Computed values

According to harmonic transition-state theory on rev-vdW-DF2, the surface step CH₂CH(CH)O* + O* → CH₂CH(C)O* + OH* on the (211) face of rhodium (remark: this method missed its lab check on barriers) has a 200 °C forward rate constant per site at unit coverages, log10(k/s⁻¹) of 0.2, a 300 °C forward rate constant per site at unit coverages, log10(k/s⁻¹) of 2.4, a 400 °C forward rate constant per site at unit coverages, log10(k/s⁻¹) of 4.0 and a log10 of the reverse rate coefficient in s⁻¹ per surface site at 300 °C, for unit coverages of the reacting species of -3.0.
At the harmonic transition-state theory on rev-vdW-DF2 level, the acac-release step BH₂OC(CH₃)(CHC(CH₃)(O))* ⟶ acac* + BH₂* at the Mo(321) surface (acac: acetylacetonate) (remark: this method missed its lab check on barriers) shows a base-10 logarithm of the forward reaction rate constant in s⁻¹ at 200 °C of 8.3, a base-10 logarithm of the forward reaction rate constant in s⁻¹ at 300 °C of 9.1, a base-10 logarithm of the forward reaction rate constant in s⁻¹ at 400 °C of 9.7, a log10 of the reverse rate coefficient in s⁻¹ per surface site at 300 °C, for unit coverages of the reacting species of 1.3 and a log10 of the probability of reaction per surface impingement from the gas at 300 °C of 0.0.
At the harmonic transition-state theory on r²SCAN+rVV10//rev-vdW-DF2 level, decomposition of adsorbed CH₃C(CH₂)CHC(CH₂)(CH₃)O to adsorbed CH₃C(CH)CH₂ and adsorbed CH₃C(CH₂)O on the Ru(101̄5) surface (remark: the same calculation in rev-vdW-DF2 missed its lab check on barriers) shows a base-10 logarithm of the forward reaction rate constant in s⁻¹ at 200 °C of 5.6, a base-10 logarithm of the forward reaction rate constant in s⁻¹ at 300 °C of 7.0, a base-10 logarithm of the forward reaction rate constant in s⁻¹ at 400 °C of 7.9 and a log10 of the reverse rate coefficient in s⁻¹ per surface site at 300 °C, for unit coverages of the reacting species of -2.6.
At the harmonic transition-state theory on RPBE//rev-vdW-DF2 level, N₂* → 2 N* on NH-precovered Ir(111) (7.8 NH/nm²) (in-plane cell area 1.03 nm²) (remark: the layer rearranges into a higher form than its reference, and a lower one may exist; the reactant is unbound in this method, so this means little) shows a base-10 logarithm of the forward reaction rate constant in s⁻¹ at 200 °C of -28.1, a base-10 logarithm of the forward reaction rate constant in s⁻¹ at 300 °C of -21.1 and a base-10 logarithm of the forward reaction rate constant in s⁻¹ at 400 °C of -16.1.